Task: estimate the HSE06 result for Cd at a substitutional site in diamond-cubic Ge [Fd-3m, #227] (at the measured lattice, charge 0, spin 1, about C3v symmetry, nucleus: Cd with 4 Ge at 2.51 to 2.57 Å, part of the defect, 2.57 Å from the atom with the most spin) (remark: probably depends on the cell's size; sensitive to the k-mesh; rough, as it's sensitive to the k-mesh; the isotropic part lacks core polarization).
Answer: cadmium-111 principal hyperfine constant smallest in magnitude 73.7 MHz, principal component of the ¹¹¹Cd A tensor intermediate in absolute value 73.7 MHz and cadmium-111 principal hyperfine constant largest in magnitude 148 MHz